Calculated properties

A neutral vacancy on the Ag sublattice (VAg) in AgMnBr3 (C2/m) (vs. pure elements, 30 atoms/cell) was studied in MACE-MPA-0 (machine-learned potential), where its E_form equals 0.13 eV.

Within PBEsol+DMFT, MnCoB2 (Pmc21) is found to have a highest long-lived on-site d-electron moment in the paramagnetic (PM) phase of 1.090 Bohr magnetons, a max. instantaneous d moment of 2.176 Bohr magnetons and a QP mass enhancement of 2.039.